First-principles data

Calculations on the S-doped Mo Σ3(111) grain boundary (interstitial sites 1 and 3 both occupied) with HSE06 (on a learned potential's structure, mesh ang: 26) yield a GB segregation energy E$_{seg}$ per defect of -2.48 eV.